Calculated properties

DFT-HSE06 gives a Cr substitutional on Hf in monoclinic HfO2 [No. 14] (μ_tot(q = +2) = 2 μB, μ_tot(q = +1) = 1 μB) (remark: the same atoms are lower as another defect; from an extrapolated curve; such values missed their lab check) a structural relaxation energy of the q = +2 state from the atomic positions of the q = +1 state of 1.01 eV and an electron–phonon coupling strength (Huang–Rhys factor) in charge state +2, from the geometry of charge state +1 of 34.
DD-r²SCAN gives an In substitutional on Ga neighboring a N-site vacancy in wurtzite GaN (μ_tot(q = +1) = 0 μB, μ_tot(q = 0) = 1 μB) (remark: such values missed their lab check) a structural relaxation energy of the q = +1 state from the atomic positions of the q = 0 state of 0.71 eV, an electron–phonon coupling strength (Huang–Rhys factor) in charge state +1, from the geometry of charge state 0 of 24, an effective phonon energy at charge +1, +1/0 configuration coordinate of 26 meV, a structural relaxation energy of the q = 0 state from the atomic positions of the q = +1 state of 0.67 eV, an electron–phonon coupling strength (Huang–Rhys factor) in charge state 0, from the geometry of charge state +1 of 21 and an effective phonon energy at charge 0, +1/0 configuration coordinate of 27 meV.
DFT-r2SCAN predicts that an Ir substitutional on Si in β-N4Si3 [No. 176] (spin magnetic moments of 1 and 0 μB in charge states -2 and -3, respectively, metastable in charge state -2) (remark: the spin is unsure; such values missed their lab check) has a structural relaxation energy of the q = -2 state from the atomic positions of the q = -3 state of 1.43 eV and a structural relaxation energy of the q = -3 state from the atomic positions of the q = -2 state of 1.02 eV.
DFT-r2SCAN gives an O-site vacancy neighboring interstitial H in wurtzite OZn [No. 186] (spin magnetic moments of 0 and 1 μB in charge states +3 and +2, respectively, metastable in charge state +3) (remark: one charge is never the lowest (negative U); the pair isn't bound at some charges; from an extrapolated curve; such values missed their lab check) a structural relaxation energy of the q = +2 state from the atomic positions of the q = +3 state of 0.97 eV.
DFT-r2SCAN gives an As substitutional on Si neighboring interstitial H in alpha-quartz O2Si (μ_tot(q = +2) = 0 μB, μ_tot(q = +1) = 1 μB) (remark: it has rearranged away from the named sites; one charge is never the lowest (negative U); the pair isn't bound at some charges; such values missed their lab check) a structural relaxation energy of the q = +2 state from the atomic positions of the q = +1 state of 2.88 eV and a structural relaxation energy of the q = +1 state from the atomic positions of the q = +2 state of 3.01 eV.
DFT-HSE06 gives P on O's site in InGaZnO4 [P2/m] (with its cations ordered, on the O site with 3 In + 1 Zn neighbours at a mean 2.12 Å, net spin 0 μB at charge +7 and 1 μB at charge +6, in a metastable form at charge +6) (remark: it has rearranged away from the named sites; one charge is never the lowest (negative U); an unsure charge correction; from an extrapolated curve; such values missed their lab check) a structural relaxation energy of the q = +6 state from the atomic positions of the q = +7 state of 1.04 eV and an electron–phonon coupling strength (Huang–Rhys factor) in charge state +6, from the geometry of charge state +7 of 53.
DD-r²SCAN gives a Ni substitutional on Si in zincblende GeSi (ordered-alloy cell, N↑ − N↓ equivalent to 1 μB with defect charge +1 and 2 μB with defect charge 0) (remark: the same atoms are lower as another defect; the spin is unsure; such values missed their lab check) a structural relaxation energy of the q = +1 state from the atomic positions of the q = 0 state of 0.03 eV, an electron–phonon coupling strength (Huang–Rhys factor) in charge state +1, from the geometry of charge state 0 of 2.4, an effective phonon energy at charge +1, +1/0 configuration coordinate of 12 meV, a structural relaxation energy of the q = 0 state from the atomic positions of the q = +1 state of 0.05 eV, an electron–phonon coupling strength (Huang–Rhys factor) in charge state 0, from the geometry of charge state +1 of 3.6 and an effective phonon energy at charge 0, +1/0 configuration coordinate of 14 meV.
HISS gives interstitial N in diamond cubic Si (μ_tot(q = +1) = 0 μB, μ_tot(q = 0) = 1 μB) (remark: such values missed their lab check) a structural relaxation energy of the q = +1 state from the atomic positions of the q = 0 state of 0.19 eV, an electron–phonon coupling strength (Huang–Rhys factor) in charge state +1, from the geometry of charge state 0 of 8.1, an effective phonon energy at charge +1, +1/0 configuration coordinate of 23 meV, a structural relaxation energy of the q = 0 state from the atomic positions of the q = +1 state of 0.10 eV, an electron–phonon coupling strength (Huang–Rhys factor) in charge state 0, from the geometry of charge state +1 of 4.3 and an effective phonon energy at charge 0, +1/0 configuration coordinate of 24 meV.
HISS gives a vacancy of Si in 4H-SiC [P63mc] (on the hexagonal site of Si, net spin 2 μB at charge 0 and 3 μB at charge -1, in a metastable form at charge 0) (remark: may be a broken-symmetry spin state; such values missed their lab check) a structural relaxation energy of the q = 0 state from the atomic positions of the q = -1 state of 0.26 eV, an electron–phonon coupling strength (Huang–Rhys factor) in charge state 0, from the geometry of charge state -1 of 3.8, an effective phonon energy at charge 0, 0/-1 configuration coordinate of 55 meV, a structural relaxation energy of the q = -1 state from the atomic positions of the q = 0 state of 0.26 eV, an electron–phonon coupling strength (Huang–Rhys factor) in charge state -1, from the geometry of charge state 0 of 3.8 and an effective phonon energy at charge -1, 0/-1 configuration coordinate of 55 meV.
HISS predicts that a Zr-site vacancy in monoclinic O2Zr (spin magnetic moments of 0 and 1 μB in charge states -2 and -3, respectively, metastable in charge state -3) (remark: one charge is never the lowest (negative U); a lower electronic state was found; from an extrapolated curve; such values missed their lab check) has a structural relaxation energy of the q = -3 state from the atomic positions of the q = -2 state of 4.86 eV.
HISS predicts that Hg on Ge's site in diamond-cubic Ge [Fd-3m] (net spin 1 μB at charge -1 and 0 μB at charge -2) (remark: such values missed their lab check) has a structural relaxation energy of the q = -1 state from the atomic positions of the q = -2 state of 0.07 eV, an electron–phonon coupling strength (Huang–Rhys factor) in charge state -1, from the geometry of charge state -2 of 5.1, an effective phonon energy at charge -1, -1/-2 configuration coordinate of 13 meV, a structural relaxation energy of the q = -2 state from the atomic positions of the q = -1 state of 0.09 eV, an electron–phonon coupling strength (Huang–Rhys factor) in charge state -2, from the geometry of charge state -1 of 6.3 and an effective phonon energy at charge -2, -1/-2 configuration coordinate of 15 meV.
DFT-HSE06 gives substitutional F in diamond (C) (μ_tot(q = +1) = 0 μB, μ_tot(q = 0) = 1 μB) (remark: such values missed their lab check) a structural relaxation energy of the q = +1 state from the atomic positions of the q = 0 state of 0.14 eV, an electron–phonon coupling strength (Huang–Rhys factor) in charge state +1, from the geometry of charge state 0 of 3.0, an effective phonon energy at charge +1, +1/0 configuration coordinate of 48 meV, a structural relaxation energy of the q = 0 state from the atomic positions of the q = +1 state of 0.26 eV, an electron–phonon coupling strength (Huang–Rhys factor) in charge state 0, from the geometry of charge state +1 of 4.0 and an effective phonon energy at charge 0, +1/0 configuration coordinate of 65 meV.
HISS gives an In-site vacancy in zincblende InP [No. 216] (μ_tot(q = -2) = 1 μB, μ_tot(q = -3) = 0 μB) (remark: such values missed their lab check) a structural relaxation energy of the q = -2 state from the atomic positions of the q = -3 state of 0.40 eV, an electron–phonon coupling strength (Huang–Rhys factor) in charge state -2, from the geometry of charge state -3 of 29, an effective phonon energy at charge -2, -2/-3 configuration coordinate of 13 meV, a structural relaxation energy of the q = -3 state from the atomic positions of the q = -2 state of 0.49 eV, an electron–phonon coupling strength (Huang–Rhys factor) in charge state -3, from the geometry of charge state -2 of 35 and an effective phonon energy at charge -3, -2/-3 configuration coordinate of 13 meV.
DFT-r2SCAN gives Mo on In's site in bixbyite In2O3 [Ia-3] (on the In site with 6 O neighbours at a mean 2.19 Å, net spin 0 μB at charge +3 and 1 μB at charge +2) (remark: such values missed their lab check) a structural relaxation energy of the q = +3 state from the atomic positions of the q = +2 state of 0.74 eV, an electron–phonon coupling strength (Huang–Rhys factor) in charge state +3, from the geometry of charge state +2 of 15, an effective phonon energy at charge +3, +3/+2 configuration coordinate of 42 meV and an effective phonon energy at charge +2, +3/+2 configuration coordinate of 42 meV.
DFT-HSE06 gives Zn on La's site in hexagonal La2O3 [P-3m1] (net spin 0 μB at charge -1 and 1 μB at charge -2) (remark: one charge is never the lowest (negative U); from an extrapolated curve; such values missed their lab check) a structural relaxation energy of the q = -2 state from the atomic positions of the q = -1 state of 1.33 eV.
DFT-r2SCAN predicts that a C substitutional on O in beta-Ga2O3 (O site with 3 Ga ligands, mean bond length 1.87 Å, net spin moment 1 μB when the charge is +1 and 0 μB when it is 0) (remark: one charge is never the lowest (negative U); such values missed their lab check) has a structural relaxation energy of the q = +1 state from the atomic positions of the q = 0 state of 1.07 eV, an electron–phonon coupling strength (Huang–Rhys factor) in charge state +1, from the geometry of charge state 0 of 25, an effective phonon energy at charge +1, +1/0 configuration coordinate of 37 meV, a structural relaxation energy of the q = 0 state from the atomic positions of the q = +1 state of 1.36 eV, an electron–phonon coupling strength (Huang–Rhys factor) in charge state 0, from the geometry of charge state +1 of 28 and an effective phonon energy at charge 0, +1/0 configuration coordinate of 43 meV.
DD-r²SCAN gives a Cu substitutional on Hf in HfO4Zr [No. 7] (μ_tot(q = -1) = 2 μB, μ_tot(q = -2) = 1 μB) (remark: such values missed their lab check) a structural relaxation energy of the q = -1 state from the atomic positions of the q = -2 state of 1.00 eV, an electron–phonon coupling strength (Huang–Rhys factor) in charge state -1, from the geometry of charge state -2 of 20, an effective phonon energy at charge -1, -1/-2 configuration coordinate of 45 meV, a structural relaxation energy of the q = -2 state from the atomic positions of the q = -1 state of 1.05 eV, an electron–phonon coupling strength (Huang–Rhys factor) in charge state -2, from the geometry of charge state -1 of 24 and an effective phonon energy at charge -2, -1/-2 configuration coordinate of 38 meV.